Q: What does r²SCAN with HSE06 band edges give for Er$_3$Si$_5$/Ge(110) (remark: 4f levels left out)?
A: The n-type SBH is 0.59 eV and the p-type SBH is 0.06 eV.

Task: estimate the r²SCAN+rVV10 with HSE06 band edges result for the cubic Co(100)/tetragonal AgAlS$_2$(103) contact (remark: this method failed a lab check: a barrier's change between two metals on one substrate).
Answer: n-type SBH 1.56 eV and p-type SBH 1.63 eV

Q: What does r²SCAN+rVV10 with HSE06 band edges give for Pb(111) on CaF2(111) (fluorite structure)?
A: The n-type SBH is 3.66 eV.

Task: estimate the r²SCAN+rVV10 with HSE06 band edges result for Pm-3m HoMg(100) on P-1 CaGe2O5(010) (remark: this method failed a lab check: a barrier's change between two metals on one substrate; 4f levels left out).
Answer: n-type SBH 0.30 eV and p-type SBH 4.36 eV

Q: What does r²SCAN with hybrid band edges give for a-Al$_{0.8}$Ta$_{0.2}$O$_{1.7}$/Ga$_2$AsP (remark: a learned potential made the glass; this method failed its lab check)?
A: The conduction-edge offset (Al$_{0.8}$Ta$_{0.2}$O$_{1.7}$ relative to Ga$_2$AsP) is 1.848 eV and the valence-edge offset (hole barrier) is 3.433 eV.

Q: What does r²SCAN+rVV10 with HSE06 band edges give for the cubic TiW(110) [bcc (110)]/cubic BeSe(110) contact (remark: this method failed a lab check: a barrier's change between two metals on one substrate)?
A: The n-type SBH is 1.18 eV and the p-type SBH is 2.15 eV.

Q: What does r²SCAN+rVV10 with HSE06 band edges give for the cubic PtSn$_2$(111)/orthorhombic CaTiO$_3$(010) contact (remark: this method failed a lab check: a barrier's change between two metals on one substrate)?
A: The n-type SBH is 0.55 eV and the p-type SBH is 3.38 eV.

Task: estimate the r²SCAN with HSE06 band edges result for YGe/β-Ga$_2$O$_3$(001) (remark: this method failed its lab check).
Answer: n-type SBH -0.10 eV and p-type SBH 4.28 eV

Task: estimate the r²SCAN+rVV10 with HSE06 band edges result for the tetragonal VNi$_3$(001)/SiO$_2$(001) (P4$_1$2$_1$2) contact (remark: this method failed a lab check: a barrier's change between two metals on one substrate).
Answer: n-type SBH 3.01 eV and p-type SBH 4.54 eV

Q: What does r²SCAN with HSE06 band edges give for HfB$_2$/6H-SiC(0001) (remark: this method failed its lab check)?
A: The n-type SBH is 0.62 eV and the p-type SBH is 2.29 eV.

Q: What does r²SCAN with hybrid band edges give for amorphous MgSiO3 on GaAs (remark: a learned potential made the glass; this method failed its lab check)?
A: The conduction-edge offset (MgSiO$_3$ relative to GaAs) is 2.687 eV and the valence-edge offset (hole barrier) is 3.942 eV.

Task: estimate the r²SCAN+rVV10 with HSE06 band edges result for the cubic Cs(100)/monoclinic Pb$_2$O$_3$(10$\bar{1}$) contact (remark: this method failed a lab check: a barrier's change between two metals on one substrate).
Answer: n-type SBH 0.20 eV and p-type SBH 1.78 eV

Task: estimate the r²SCAN+rVV10 with HSE06 band edges result for P63/mmc Ho(10-10) on Pm-3m LaAlO3(110) (remark: this method failed a lab check: a barrier's change between two metals on one substrate; 4f levels left out).
Answer: n-type SBH 0.31 eV and p-type SBH 4.55 eV

Q: What does r²SCAN+rVV10 with HSE06 band edges give for W(110) on HfO2(101) (tetragonal zirconia structure)?
A: The n-type SBH is 2.11 eV.

Q: What does r²SCAN+rVV10 with HSE06 band edges give for the rhombohedral PtCoO$_2$(01$\bar{1}$2)/orthorhombic CaSO$_4$(100) contact (remark: this method failed a lab check: a barrier's change between two metals on one substrate)?
A: The n-type SBH is 4.41 eV and the p-type SBH is 3.81 eV.

Task: estimate the r²SCAN with HSE06 band edges result for Pt/GaSb(100) (remark: this method failed a lab check: a barrier's change between two contacts on one III–V crystal; this method failed a lab check: a barrier's change between two nitrides or other such compounds on Si or Ge).
Answer: n-type SBH 0.45 eV and p-type SBH 0.09 eV